Ag6Cu (R-3m), (11-20) surface, 4.3 Å film by PBEsol => surface energy γ 1.25 J/m²
MgZr2(10-11) surface (C2/m, #12), 13.7 Å thin film by r2SCAN => surface energy γ 1.45 J/m²
Ti5ZnSb2(101) surface (I4/mcm, #140), 11.4 Å thin film by HSE06 (remark: doubtful: it includes the strain energy of another functional's geometry) => surface energy γ 1.63 J/m²
Hf5TaFe4(101) surface (P4/mmm, #123), 9.2 Å thin film by SOGGA (remark: doubtful: it includes the strain energy of another functional's geometry) => surface energy γ 2.95 J/m²
Ti2Nb2In(110) surface (C2/m, #12), 12.7 Å thin film by HSE06 (remark: doubtful: it includes the strain energy of another functional's geometry) => surface energy γ 2.08 J/m²
BaPdGeSi2(100) surface (I4mm, #107), 4.4 Å thin film by HSE12s (remark: doubtful: it includes the strain energy of another functional's geometry) => surface energy γ 0.80 J/m²
LaO2(010) surface (C2/m, #12), 8.2 Å thin film by r2SCAN => surface energy γ 1.04 J/m²
Ga2O3 (Pbcn), (100) surface, 3.7 Å film by MACE-MPA-0 (machine-learned potential) => surface energy γ 1.20 J/m²
BaSe2S (P-421m), (100) surface, 3.5 Å film by PBEsol => surface energy γ 0.49 J/m²
Zr4GeC2As(11-20) surface (P-6m2, #187), 8.4 Å thin film by PET-OMat-S (machine-learned potential) => surface energy γ 1.79 J/m²
LaNi3Si2(10-10) surface (P63/mmc, #194), 6.8 Å thin film by SevenNet-l3i5 (machine-learned potential) => surface energy γ 1.52 J/m²
Ba6Mg2In(110) surface (Fmmm, #69), 11.2 Å thin film by HSE06 (remark: doubtful: it includes the strain energy of another functional's geometry) => surface energy γ 0.39 J/m²
ScNi2P2(100) surface (I4/mmm, #139), 3.7 Å thin film by HSE03 (remark: doubtful: it includes the strain energy of another functional's geometry) => surface energy γ 1.64 J/m²
Fe2Ni3Cu(110) surface (P4/mmm, #123), 7.0 Å thin film by PET-OMat-S (machine-learned potential) => surface energy γ 2.32 J/m²
Rb2Te5(110) surface (C2/m, #12), 6.7 Å thin film by optB88-vdW (remark: doubtful: it includes the strain energy of another functional's geometry) => surface energy γ 0.25 J/m²
MoIr8 (I4/mmm), (100) surface, 12.2 Å film by r2SCAN => surface energy γ 3.22 J/m²
WTi3C4(100) surface (I4/mmm, #139), 8.6 Å thin film by HSE06 (remark: doubtful: it includes the strain energy of another functional's geometry) => surface energy γ 1.62 J/m²
Y2Sb(001) surface (P4/nmm, #129), 8.4 Å thin film by GAM (remark: doubtful: it includes the strain energy of another functional's geometry) => surface energy γ 0.70 J/m²
CuAuSn (I4/mmm), (100) surface, 4.1 Å film by HSE06 (remark: doubtful: it includes the strain energy of another functional's geometry) => surface energy γ 0.86 J/m²
Mg2Zn3S4Se (Cm), (010) surface, 7.8 Å film by r²SCAN+D3(BJ)-ATM+SOC (remark: doubtful: it includes the strain energy of another functional's geometry) => surface energy γ 0.66 J/m²
YbNi2B2C(100) surface (I4/mmm, #139), 3.5 Å thin film by r2SCAN => surface energy γ 2.23 J/m²
CsHgBiF6(11-20) surface (P312, #149), 6.2 Å thin film by r2SCAN => surface energy γ 0.15 J/m²
Pt2Ag(10-11) surface (P-3m1, #164), 13.6 Å thin film by HISS (remark: doubtful: it includes the strain energy of another functional's geometry) => surface energy γ 1.73 J/m²
Sn2Se3(001) surface (Pnma, #62), 14.3 Å thin film by PBEsol => surface energy γ 0.12 J/m²